Simulation summary

Crystal & Space group & Case & observed & Theory & Remark & Result \\
\hline
α-SrSiO3 & C2/c & - & formation enthalpy = -1633.9 kJ/mol (298 K) & r²SCAN+D3(BJ)-ATM & doubtful: it includes the strain energy of another functional's geometry & formation enthalpy -3.31 eV atom⁻¹ \\
Zr4ZnGaC2 & P-6m2 & - & - & DFT (r2SCAN) & - & DOS within ~0.2 eV of EF 0.558 states/eV per atom \\
RuPd2NiGe2 & #137 & (100) face, 5.5 Å thick film & - & DFT (r2SCAN) & - & theoretical energy gap 0.00 eV \\
SrCuO2 & #63 & - & - & DFT-PBEsol & - & DOS within ~0.4 eV of EF 0.164 states/eV per atom \\
InGaN2 & Pc & neutral Ga vacancy (site 1 of 2), 32-atom cell & - & DFT (r2SCAN) & - & theoretical HOMO-LUMO energy gap ΔEHL 0.000 eV \\
Mg5Zn3O8 & #6 & neutral V_O defect (site 2 of 8), supercell size: 32 atoms, reference: pure elements & - & DFT-PBEsol & - & energy of formation 5.30 eV \\
Cs3Ag2Cl3Br2 & #69 & Se_Cl defect (next to 6 Cs), 1 of 9 replaced & - & hybrid DFT (HSE06) & doubtful: the cell isn't fully relaxed & theoretical largest eigenvalue gap in the neighborhood of the Fermi level 1.359 eV; theoretical HOMO-LUMO energy gap ΔEHL 1.146 eV; total magnetic moment per cell 1 Bohr magnetons; maximum site-projected spin moment 0.881 Bohr magnetons \\
La2Ni2In & #127 & (100) face, 11.3 Å thick film & - & WC & - & E_vac − EF 2.13 eV \\
Ni2V2O7 & #12 & - & - & hybrid DFT (HSE06) & - & theoretical energy gap 3.23 eV \\
LaPtSbO6 & #149 & - & - & r²SCAN+rVV10 & doubtful & hole effective mass (harmonic mean over directions) 2.153 mₑ \\
Ga4NP2As & #25 & S_As defect, 1 of 4 replaced & - & DFT (r2SCAN) & - & cell parameter a 3.714 Å; length of lattice vector b 3.741 Å; cell length c 10.49 Å; mean dopant-site bond length (CN = 4) 2.415 Å; relative variation of the volume per atom -0.147 % \\
Y2Co3Ge & #194 & neutral V_Ge defect, supercell of 36 atoms & - & PBEsol+DMFT & - & maximum long-time d-shell magnetic moment in the paramagnetic phase 0.534 Bohr magnetons; largest instantaneous d-shell magnetic moment 1.515 Bohr magnetons \\